{"compound": "clean Cu(111)", "system": "Co atom (in C4CoO4; bonded to 4 C, and to 3 Cu of the surface; one of 2 alike) of reacted Co2(CO)8 (split into 2 × C4CoO4 (on Cu)), coverage 1.14 per nm²", "method": "r2SCAN+rVV10", "remark": "other products may be lower", "shortest bond length Co-C [Å]": 1.74, "longest bond length Co-C [Å]": 1.82, "shortest bond length Co-Cu (to the surface) [Å]": 2.55, "longest bond length Co-Cu (to the surface) [Å]": 2.57, "height above the adsorbate-free surface's top heavy atom [Å]": 2.2}